| compound | symmetry | system | theory | remark | result |
|---|---|---|---|---|---|
| Hf4TaW3Si4 | No. 121 | - | mTASK | - | computed electronic band gap 0.00 eV |
| Ag2CdSiSe4 | No. 121 | - | LDA | - | computed electronic band gap 0.26 eV |
| ST12 germanium | - | +3% biaxial (001) strain at constant perpendicular cell length | PBEsol | - | lowest optical phonon frequency at Γ (imaginary shown as negative) 51.43 cm⁻¹ |
| Zr2NS | P63/mmc | - | r2SCAN | - | electrical resistivity at 300 K 27.9 μΩ-cm |
| ScTiCo4Al2 | No. 123 | - | r2SCAN | - | net magnetic moment μ 0.13 μB per atom |
| ordered InGaS2.5Se0.5 | No. 5 | [100] axis strained uniaxially by -1.5% | HSE06 | - | d_max from In to its first coordination shell 2.795 Å; mean ε_trans 0.547 % |
| ordered In0.5Ga0.5S0.75Se0.25 | No. 156 | pressurized to 4.5 GPa | rVV10 | without LO-TO splitting | highest phonon wavenumber at q = 0 (without LO–TO splitting) 334 cm⁻¹ |
| Au4PdSn3 | No. 25 | - | WC | - | computed electronic band gap 0.00 eV |
| SrOsIrSe6 | No. 149 | - | PBEsol | - | formation energy -0.41 eV atom⁻¹ |
| CoGa2 | P4/mmm | -2% biaxial strain in the (110) plane | r2SCAN | - | near-Fermi-level density of states (DOS, window half-width ≈ 0.2 eV) 0.499 states/eV per atom; avg. Fermi velocity vF 5.551 10⁵ m/s; ħω_p (directional average) 5.928 eV; direction-averaged ρλ 9.417 10⁻¹⁶ Ω m²; strain energy per atom 9.158 meV atom⁻¹; average in-plane stress (σxx + σyy)/2 (tensile > 0) -5.192 GPa |
| GeSi6C | R3m | +2.4% uniaxial strain along [1-100] | LDA | - | computed electronic band gap 0.00 eV |
| BaIn2 | No. 74 | under biaxial strain of +1.5% in the (001) plane | HSE06 | - | volume per atom 33.2 Å³/atom |